We ran WC on Ga$_2$SSe (P-3m1) and found that its calculated minimum vertical band gap is 1.029 eV. When the (110) zinc-blende GaN surface (F-43m) (4.8 Å thin film) is calculated with HSE06@PBE, the calculated minimum vertical band gap is 2.814 eV. In experiments on bulk GaN (cubic, F-43m), the band gap is 3.3 eV.